transition-state theory on HSE06-D3(BJ)//r2SCAN+rVV10 predicts that methanesulfonic acid adsorbed on non-crystalline Si3N4 with 4.3 surface NH2 and 4.3 surface NH per square nanometer (surface cell area 1.16 nm²) (remark: not checked against measurements; one patch of a glass that a learned potential made; the slab has a lower form) has an activation energy for molecular desorption from the Arrhenius equation at 250 °C of 1.12 eV, a lg(k_des/s⁻¹), molecular desorption, T = 150 °C of 4.1, a lg(k_des/s⁻¹), molecular desorption, T = 250 °C of 6.7, a lg(k_des/s⁻¹), molecular desorption, T = 350 °C of 8.4 and a lg(k_des/s⁻¹), molecular desorption, T = 450 °C of 9.6. DFT (r2SCAN) predicts that an O atom (bonded to 2 In and 1 Ga; 2.76 Å from the defect) at an O vacancy holding one H (charge -1; as H on metal; the missing O was bonded to 2 In, 1 Ga and 1 Zn; nearest metals In at 1.9 Å, Ga at 1.9 Å, Zn at 2.0 Å, In at 2.7 Å and Ga at 3.6 Å) in amorphous InGaZnO4 (cooled at 270 K/ps) (remark: not checked against measurements; a learned potential made the glass; it may ionize in a larger cell; metals trap two of the electrons, and in HSE06 such forms are almost never as stable as charge +1; without the cell's charged background, about 0.2 eV higher per unit of positive charge; with the core hole its sign may differ) has an initial-state O 1s binding energy relative to the average for oxygen in the defect-free film of 0.71 eV and an initial-state chemical shift of the O 1s XPS binding energy from the same atom's defect-free value of 0.25 eV. r2SCAN+rVV10 predicts that the reaction O-H* + Ru(EtCp)2 → O-Ru(EtCp)* + EtCpH (Ru(EtCp)2 = bis(ethylcyclopentadienyl)ruthenium) at a full inhibitor layer of butylphosphonic acid (bound by BuPO3H2 + OH* → PC4H10O3* + H2O; 3.3 per nm²), less one molecule per cell, on amorphous HfO2 film surface with an areal OH density of 6.7/nm² (surface cell area 1.19 nm²) (remark: an unconfirmed saddle; one patch of a glass that a learned potential made) has a qB(reacting O, TS) from Bader charge analysis of -1.25 e, a qB(reacting H, TS) from Bader charge analysis of 0.06 e, a qB(reacting Ru, TS) from Bader charge analysis of 0.81 e and a qB(reacting C, TS) from Bader charge analysis of 0.04 e. one-shot HSE06 on r2SCAN+rVV10 orbitals and geometries gives a Pca2_1 ZrO2 (001) slab in vacuum (6 cation layers) (polar c direction, ε∥ = +1.5% (biaxial), each 27 Å² cell carrying 1 extra OH⁻ on its positive surface and 1 extra H⁺ on its negative surface) (remark: not checked against measurements; rough, as the bare film leaves this phase) a formation energy per pair of surface charges from the clean film and H2O (negative when energetically favoured) of -0.591 eV. r2SCAN+rVV10 predicts that ZrO2 with the monoclinic P21/c structure, La acceptors on 6.25% of the cation sublattice, O-site vacancies (1.56%) providing charge compensation (epitaxially strained to the (001) plane of the polar phase at -1% biaxial strain, in its own lowest-energy orientation, single Zr30La2O63 SQS) has a mean net Bader charge of La of 2.13 e, a mean net Bader charge of Zr of 2.67 e and a mean net Bader charge of O of -1.34 e. DFT (r2SCAN) gives interstitial H in rock-salt TaC [Fm-3m] (in the lowest form on its migration path) (remark: not checked against measurements) an algebraically smallest eigenvalue of Pij, the elastic dipole tensor (positive if the crystal expands) of 4.1 eV, an intermediate eigenvalue of the elastic dipole tensor (positive for lattice expansion) of 8.3 eV and a largest principal value of the elastic dipole tensor (positive for lattice expansion) of 8.3 eV. B3LYP-D4/C-PCM predicts that the first transition state for Ge–O bond cleavage in GeH2(SiH3)-OH (SiGe cluster model) by H3PO4 in water (3 further explicit waters, etchant at 1 mol/L, associative path; at this point: Ge-O forms and H transfer) has a length of the Ge–O bond to the leaving group of 1.955 Å, an absolute value of the imaginary frequency of 309 cm^-1, a d(Ge–O) of the forming bond of 2.446 Å and an angle between the incoming and leaving groups at the reaction center of 173 °. r2SCAN ΔSCF on r2SCAN+rVV10 geometries predicts that a Zr atom (bonded to 3 N and 5 C, and to O of the surface) of intact adsorbed ZrCp(NMe2)3 on MgO(100) (clean surface) (surface concentration Γ = 0.71 nm⁻²) (remark: not checked against measurements; a bond of the surface opens; less sure for a transition metal in a compound) has a core-level Zr 3d5/2 binding-energy shift (relative to Zr bonded to 3 N and 5 C in gaseous ZrCp(NMe2)3) of 0.14 eV, an initial-state part of the Zr 3d5/2 shift (relative to Zr bonded to 3 N and 5 C in gaseous ZrCp(NMe2)3) of 1.07 eV and a final-state (screening) part of the Zr 3d5/2 shift (relative to Zr bonded to 3 N and 5 C in gaseous ZrCp(NMe2)3) of -0.93 eV. HSE06 on r2SCAN geometries gives an O atom (bonded to 1 In, 1 Ga and 1 Zn; 3.23 Å from the defect) at an O vacancy holding one H (charge -1; as H on metal; the missing O was bonded to 1 In, 1 Ga and 2 Zn; nearest metals Zn at 1.6 Å, In at 2.0 Å, In at 2.2 Å, Zn at 2.3 Å and Ga at 3.0 Å) in amorphous In-Ga-Zn oxide (In:Ga:Zn = 4:2:3) (remark: such values missed their lab check; a learned potential made the glass; it may ionize in a larger cell; metals trap two of the electrons, and in HSE06 such forms are almost never as stable as charge +1) a ¹⁷O QCC (C_Q) of 6.06 MHz. rev-vdW-DF2//r2SCAN+rVV10 gives the etch step Cl2(g) → Cl (held as an anion, near the surface but with no covalent bond to it) + Cl (on the site's own Si and its neighbour Si), with the surface's Si-Si (the named bond) parted (the first reaction of Cl2 near the Si-Si dimer bond of (*Ge)2(*SiCl)SiCl; Ge in place of two of the site's Si neighbours) on dimer-reconstructed Si(100)-(2×1) surface with each dimer atom capped by one Cl (1.18 nm² supercell) (remark: r2SCAN+rVV10 missed its lab check on barriers; another bond may react more easily) an activation energy from the adsorbed state of 0.55 eV, a transition state energy with respect to the separated reactants of 0.39 eV, a reverse activation energy of 0.56 eV and an Ea,overall (largest rise from any state to a later one) of 0.55 eV. DFT (r2SCAN) predicts that interstitial F at the coincidence interface of NiAl(110) with bcc Ta(110) (one solute per 0.70 nm² of interface, lattice-matched at 2:3 surface cells with a 0° twist, mismatch strain of 0.1% and 0.1% taken up by Ta) (remark: not checked against measurements; an idealized interface, with no sites tried inside the Ta) has a segregation energy at the most stable site, relative to an interstitial site in bulk NiAl (negative = favourable) of -2.55 eV. transition-state theory on optB88-vdW//r2SCAN+rVV10 predicts that tricarbonyl(trimethylenemethane)ruthenium adsorbed on a full inhibitor layer of hexanethiol (bound by HexSH → C6H13S* + ½ H2; 5.7 per nm²), less one molecule per cell, on clean Ru(0001) (A = 1.57 nm², P = 10 Pa) (remark: not checked against measurements; with estimated vibrations) has a log10 of the equilibrium fractional coverage by the intact molecule at 250 °C, ignoring reactions of -6.9. B2GP-PLYP-D3(BJ)//ωB97X-D3(BJ) gives the gas-phase dissociative electron attachment e⁻ + BH(NMe3) → B(NMe3) + H⁻ (remark: not checked against measurements; a ground state's spin is unsure) a reaction threshold energy from thermochemistry at 0 K of 3.06 eV. ωB97M-V/SMD//B3LYP-D4 gives the third transition state for cleavage of the Si–O bond in the SiO2 cluster model Si(OSiH3)3-OH by NH2O⁻ in aqueous solution (3 further explicit waters, etchant at 1 mol/L, associative path; at this point: Si-O breaks and H transfer) a Si-O Wiberg bond order (bond to the leaving group) of 0.40, a net atomic charge of the silicon centre from intrinsic atomic orbitals of 1.78 e and a q_IAO(leaving O) of -0.79 e. rev-vdW-DF2 predicts that the dissociation of adsorbed Ta(CH3O)2(NH) to adsorbed Ta(CH3O)(NH) and CH3O on N-terminated ε-TaN(10-11) (remark: this method missed its lab check; an earlier saddle may be higher) has a reaction barrier measured from the adsorbed reactant of 1.19 eV. PBEsol ΔSCF on r2SCAN+rVV10 geometries predicts that an N atom (in C2H6N; bonded to 2 C, and to Ti of the surface) of the adsorbed product of the step SiMe2(NMe2)2 → SiMe2(NMe2)* + NMe2* on TiN(100) (clean surface) (surface concentration Γ = 0.86 nm⁻²) (remark: its lab check passed, but had no case like this; the product may have lower forms) has a N 1s core-level binding energy relative to EF (calibrated against one experimental peak) of 397.92 eV and a ΔEB(N 1s) relative to the substrate line of 0.49 eV. r2SCAN+rVV10 predicts that the reaction O-H* + MoOCl4 → O-MoOCl3* + HCl (first ligand exchange) on hydroxylated α-Al2O3(0001) with 15.3 bridging OH/nm² (1.37 nm² supercell) has a d(Mo-O) of the new bond, product of 1.78 Å. scalar-relativistic MP2 gives the Mo–Cs pair (neutral atoms, isolated) (lowest state found, impact parameter b = 0, vs. Ecm) (remark: not checked against measurements; less sure, as one determinant describes the pair poorly) an apsis of the collision at 1 eV of 2.487 Å, an apsis of the collision at 3 eV of 2.154 Å and an apsis of the collision at 10 eV of 1.824 Å. ωB97M(2)//PBE0-D3(BJ) predicts that the gas-phase reaction CH3CH(CH3)CH(CH3)CH3 → CH3CH(CH3)CHCH3 + CH3 (remark: not checked against measurements) has a 298 K enthalpy of reaction of 369.6 kJ/mol. ωB97X-D3(BJ) predicts that gaseous BBr3(NCMe)⁺ (doublet, cation of: (acetonitrile)tribromoboron) has an E_ZPE of 1.477 eV. DFT (PBEsol) predicts that the band of the bend of CH bonded to two C and Ru (mixed with the skeletal bend at CH bonded to two C and Ru; the 5th highest in wavenumber of 5 such; 6 modes per cell) at the reacting site after the step O-H* + Ru(EtCp)(dmpd) → O-Ru(EtCp)* + Hdmpd (dmpd = 2,4-dimethylpentadienyl) on α-cristobalite SiO2(101) with 4.9 single silanols per nm² (1.6 nm² cell) (remark: not checked against measurements; the product may have lower forms) has an infrared intensity I⊥ (per cell, field perpendicular to the surface plane) of 69 km/mol. DFT (r2SCAN) gives Ti at the Σ7 (321)[-111] symmetric tilt grain boundary in bcc Mo (substituting for Mo 2.0 Å from the boundary plane, one solute atom per 0.93 nm²) (remark: this method missed its lab check) a solute binding energy relative to a substitutional site in bulk Mo, negative if bound of 0.18 eV. DFT (PBEsol) predicts that randomly distributed Al vacancies in Mo3Al8 [C2/m, #12] (8% of Al sites, equivalent to 6.1 per 100 total lattice sites) has a g(EF), electronic density of states per atom at the Fermi level of 0.32 states/(eV atom). PBE0-D3(BJ)//ωB97X-D3(BJ) predicts that the dissociation of ZrF2Cl2 into ZrFCl2 and F in the gas phase (remark: not checked against measurements) has a bond dissociation energy at 0 K of 6.43 eV. r2SCAN+rVV10 gives the reaction Hf* + 4 F* + 3 Zn(C2H5)2(g) → Hf vacancy + HfF(C2H5)3(g) + 3 ZnF(C2H5)(g) at a top Hf atom (originally bonded to 6 F) on (100) HfF4 (1.52 nm² supercell) (remark: this method missed its lab check on which materials etch) an energy change of the overall reaction per etched atom of 7.16 eV. HSE06 on r2SCAN geometries predicts that Ni dissolved interstitially in a-SiCN:H with 39% H (midgap Fermi level) (remark: not checked against measurements; the glass is a bond-switching model) has a charge state with the lowest formation energy of 0.00 e. DFT (PBEsol) predicts that the (6 -1 1) face of ruthenium aluminide [Pm-3m, #221] (unreconstructed, vicinal to Al-ended (100), third lowest-energy edge termination in PBEsol at midway chemical potentials, whose least coordinated atom is Al with 7 neighbours, with 1 fewer Al atom per period than the crystal and its terraces would have) (remark: not checked against measurements) has a surface energy per unit area (chemical potentials midway between the pure elements' limits) of 2.01 J/m^2. ωB97X-D3(BJ) gives gaseous LaCl3(NCMe)⁺ (doublet, cation of: (acetonitrile)trichlorolanthanum) a minimum center–ligand bond length r(La–Cl) of 2.532 Å, a longest La–Cl distance from the central atom to a ligand of 2.703 Å, a r(La-N) of 2.578 Å, a smallest Cl–La–Cl bond angle of 58 °, a maximum Cl–La–Cl valence angle of 119 ° and a smallest Cl–La–N bond angle of 112 °. r2SCAN+rVV10 predicts that a full inhibitor layer of ethanol (bound by EtOH → C2H5O* + H*) on bare C54-TiSi2(001) (1.57 nm² cell, 5.1 molecules per nm²) (remark: the slab has a lower form) has an average O-Ti bond length to the surface of 1.80 Å, a mean fragment charge (Bader) for the largest adsorbed piece of a molecule of -0.55 e and a Δμ per cell vs. the uninhibited surface (positive for positive end outward) of 0.39 e Å. hybrid DFT (HSE06) gives O vacancy in the vicinity of the a-SiO2/a-Al2O3 interface (a-Al2O3 side, 4.4 Å from interface 1, site with 3 Al nearest neighbors) (remark: one site in one model) a spin-only total magnetic moment of the supercell, charge state +1 of 1 Bohr magnetons, a shortest distance between Al atoms on opposite sides of the vacancy, charge state +1 of 3.08 Å and a peak single-atom spin from Hirshfeld population analysis, on Al, in the +1 charge state of 0.35 Bohr magnetons. harmonic transition-state theory on optB88-vdW//rev-vdW-DF2 gives the dissociation of SiIOC(CH3)(CHC(CH3)(O))* into acac* and SiI* on Si-terminated RhSi(011) (MnP structure, b < a < c setting) (acac: acetylacetonate) (remark: the same calculation in rev-vdW-DF2 missed its lab check on barriers) a log10(kf/s⁻¹) at 200 °C of 0.1, a log10(kf/s⁻¹) at 300 °C of 2.7, a log10(kf/s⁻¹) at 400 °C of 4.4 and a common logarithm of the rate constant of the back reaction in s⁻¹ per site, at 300 °C and unit coverages of 12.0. ωB97M-V/SMD//B3LYP-D4 with 12 explicit outer waters gives [Ta(C2H6O7P2)(OH)3(H2O)] in aqueous solution (octahedral, singlet, ligand bound by 2 phosphoryl O, protonated at alcohol O and phosphoryl O ×2; ligand, in any protonation state: 1-hydroxyethane-1,1-diphosphonate) a combined IAO charge of all outer-sphere H2O molecules of 0.45 e.